Cs2LiTlF6 (Fm-3m)
functional: r2SCAN
density: 5.83 g/cm³
energy above competing phases: 19 meV/atom
cohesive energy: 3.71 eV/atom

LaPdTl (P-62m)
functional: r2SCAN
density: 10.11 g/cm³
energy above competing phases: -33 meV/atom
cohesive energy: 4.12 eV/atom
states at Fermi level: 0.75 per eV per atom

Rh2B3 (C2/m), no spin
functional: r2SCAN
density: 8.12 g/cm³
cohesive energy: 6.08 eV/atom
states at Fermi level: 0.348 per eV per atom

VO2 (P21/c)
functional: r2SCAN+U
density: 4.16 g/cm³
energy above competing phases: 8 meV/atom
observed: density 4.65 g/cm³ (specific gravity)

TlPd$_2$Y (#225)
functional: r2SCAN
density: 10.70 g/cm³
energy above competing phases: 26 meV/atom
cohesive energy: 4.29 eV/atom
states at Fermi level: 0.47 per eV per atom

Cs$_4$I$_2$O$_9$ (#187), NSP calculation
functional: PBE
density: 4.50 g/cm³
cohesive energy: 3.20 eV/atom

ZnS$_2$O$_7$ (#4)
functional: PBE
density: 2.85 g/cm³
energy above competing phases: -24 meV/atom
cohesive energy: 4.19 eV/atom

LiGeCl$_3$ (#173)
functional: rev-vdW-DF2
density: 2.67 g/cm³
energy above competing phases: 18 meV/atom

GeO$_2$ (#214)
functional: PBE
density: 1.79 g/cm³
energy above competing phases: 115 meV/atom
cohesive energy: 4.80 eV/atom
observed: GeO2 (phase not stated): density 4.28 g/cm³, cohesive energy 5.01 eV per atom (heats of formation)

ZnMgAgF$_7$ (#1)
functional: r2SCAN
density: 3.58 g/cm³
energy above competing phases: 30 meV/atom
cohesive energy: 3.59 eV/atom

K4SnO4 (P-1)
functional: PBE
density: 2.98 g/cm³
energy above competing phases: -111 meV/atom
cohesive energy: 3.64 eV/atom
observed: density 3.12 g/cm³

ZnCuBaAs$_2$ (#119)
functional: r2SCAN
density: 6.32 g/cm³
energy above competing phases: 43 meV/atom
cohesive energy: 3.32 eV/atom
states at Fermi level: 0.40 per eV per atom

LuThPt2 (Amm2)
functional: r2SCAN
density: 14.59 g/cm³
energy above competing phases: -9 meV/atom
cohesive energy: 6.76 eV/atom
states at Fermi level: 0.71 per eV per atom

bcc Nd (#229), NSP calculation
functional: PBE
density: 6.73 g/cm³
states at Fermi level: 3.04 per eV per atom
observed: Nd (β, cubic, Im-3m): density 6.8 g/cm³ (β phase)

Al$_2$Rh$_2$Si (#164)
functional: r2SCAN
density: 6.47 g/cm³
energy above competing phases: 89 meV/atom
cohesive energy: 5.39 eV/atom
states at Fermi level: 0.36 per eV per atom

CdAuNb$_6$ (#166), NSP calculation
functional: r2SCAN
density: 10.00 g/cm³
cohesive energy: 5.36 eV/atom
states at Fermi level: 0.86 per eV per atom